Simulation summary

FeNi (space group Pm-3m, no. 221) by GGA-PBE => DOS within ~0.2 eV of EF 1.532 states/eV per atom, spin polarization ratio near the Fermi energy -81.69 %, highest spin magnetic moment among all atomic sites 2.743 μ_B; vs measured: Fe0.5Ni0.5 (alloy, Fm-3m): ordered moment = 2.6 μB (for Fe, neutron diffraction and magnetometry)
Cu2HN (space group R3m, no. 160) by GGA-PBEsol => DOS within ~0.2 eV of EF 0.161 states/eV per atom, average band velocity magnitude at EF 2.059 10⁵ m/s
WRuO4 (space group Cmmm), -1% biaxial strain in the (010) plane by GGA-PBE => DOS within ~0.2 eV of EF 0.446 states/eV per atom, energy difference ΔE with respect to the unstrained lattice 4.319 meV/atom, direction-averaged in-plane stress σip (positive for tension) -6.598 GPa
N3Ta2Zr (space group P-3m1, no. 164) by GGA-PBE => DOS within ~0.2 eV of EF 0.381 states/eV per atom
cubic perovskite BaNbO3 by r²SCAN => DOS within ~0.2 eV of EF 0.248 states/eV per atom
Mn2PSbSe6 (space group R3, no. 146) by optB88-vdW => DOS within ~0.2 eV of EF 0.346 states/eV per atom, spin polarization ratio near the Fermi energy 99.48 %, highest spin magnetic moment among all atomic sites 3.938 μ_B
Si2TiZr (space group Pmmm, no. 47), pressure: 4 GPa by optB88-vdW => DOS within ~0.2 eV of EF 0.500 states/eV per atom, average band velocity magnitude at EF 4.529 10⁵ m/s
AsN4Sc2Ta (space group P-6m2, no. 187), fixed Sc2TaSbN4 cell by GGA-PBEsol (remark: doubtful) => DOS within ~0.2 eV of EF 0.098 states/eV per atom